DFT results

Cs3Mg3CH3Br8 (space group Ama2, #40) was studied in r2SCAN+rVV10, where its formation enthalpy equals -1.48 eV atom⁻¹.

Within DFT-r2SCAN, LaAu3O6 (space group P21/m) is found to have a formation enthalpy of -1.16 eV atom⁻¹.

Within DFT-r2SCAN, AuBiO2 (space group Pnma, #62) is found to have a formation enthalpy of -0.79 eV atom⁻¹.

Within DFT-r2SCAN, N2O5Ta2Y2 (space group I41/amd, #141) is found to have a formation enthalpy of -2.90 eV atom⁻¹.

Within DFT-r2SCAN, yttrium pyrosilicate (space group Pnma, #62) is found to have a formation enthalpy of -3.50 eV atom⁻¹.

titanium diantimonide (space group C2/m, #12) was studied in r2SCAN+rVV10, where its formation enthalpy equals -0.33 eV atom⁻¹.

lanthanum borate (space group C2/c, #15) was studied in DFT-r2SCAN, where its formation enthalpy equals -3.32 eV atom⁻¹.

Ge2Pd6Te (space group P-62m, #189) was studied in r2SCAN+rVV10, where its formation enthalpy equals -0.38 eV atom⁻¹.

Within DFT-r2SCAN, IrMoPd (space group P2/m, #10) is found to have a formation enthalpy of -0.23 eV atom⁻¹.

Within r2SCAN+U, AlCr2LiO8V2 (space group C2221, #20) is found to have a formation enthalpy of -2.61 eV atom⁻¹.

half-Heusler IrSnTa was studied in r2SCAN+rVV10, where its formation enthalpy equals -0.61 eV atom⁻¹.

FeMo6O36Y17 (space group P1, #1) was studied in r2SCAN+U, where its formation enthalpy equals -3.36 eV atom⁻¹.

Within r2SCAN+rVV10, BiErS3 (space group Pnma, #62) is found to have a formation enthalpy of -1.43 eV atom⁻¹.

Ge13Pr3Ru4 (space group Pm-3n, #223) was studied in DFT-r2SCAN, where its formation enthalpy equals -0.41 eV atom⁻¹.

Within r2SCANh, PbGe15O32 (space group C2) is found to have a formation enthalpy of -1.72 eV atom⁻¹.

Within r2SCAN+U+rVV10, Mn2(SeO3)3(SeO4) (space group P-3) is found to have a formation enthalpy of -0.99 eV atom⁻¹.